Computed values

trigonal Au4CuIn5 (P3m1)
functional: optB88-vdW
density of states within about 0.2 eV of the Fermi energy: 0.333 states/eV per atom

tetragonal MgCu2WN4 (I-42m), +3% [100] uniaxial strain
functional: DFT (r2SCAN)
density of states within about 0.2 eV of the Fermi energy: 0.675 states/eV per atom
strain energy E_s: 3.004 meV/atom
σ_uniaxial (tensile > 0): 2.734 GPa

cubic uranium trisilicide (Pm-3m), (001) biaxial strain, ε_∥ = +1.5%, ε_⊥ = 0
functional: DFT (r2SCAN)
density of states within about 0.2 eV of the Fermi energy: 0.711 states/eV per atom
Fermi-surface average of v_F: 4.337 10⁵ m/s
strain energy E_s: 7.140 meV/atom
direction-averaged in-plane stress σ_ip (positive for tension): 4.505 GPa

infinite-layer SrCuO2 (P4/mmm), -1.5% [001] uniaxial strain
functional: DFT (PBEsol)
density of states within about 0.2 eV of the Fermi energy: 0.182 states/eV per atom
Fermi-surface average of v_F: 6.645 10⁵ m/s
strain energy E_s: 1.695 meV/atom
σ_uniaxial (tensile > 0): -2.502 GPa

W2GaC (P63/mmc), on the lattice of Cr2GaC
functional: DFT (PBEsol)
density of states within about 0.2 eV of the Fermi energy: 0.453 states/eV per atom
G_H: 90.40 GPa
Young's modulus E in the Hill approximation: 251.5 GPa
elastic stiffness coefficient c11: 557.2 GPa
elastic stiffness coefficient c12: 403.4 GPa
elastic stiffness coefficient c13: 567.5 GPa

cubic Fe3CoN4 (P-43m)
functional: AM05
density of states within about 0.2 eV of the Fermi energy: 0.530 states/eV per atom

trigonal Mn2Fe3Al4 (P-3m1), pressure: 12 GPa
functional: hybrid DFT (HSE06)
density of states within about 0.2 eV of the Fermi energy: 0.234 states/eV per atom
spin polarization near the Fermi level: -17.56 %
largest local magnetic moment (spin contribution): 3.665 Bohr magnetons

trigonal LaTiFe2Ge2 (P-3m1)
functional: BEEF-vdW
density of states within about 0.2 eV of the Fermi energy: 0.698 states/eV per atom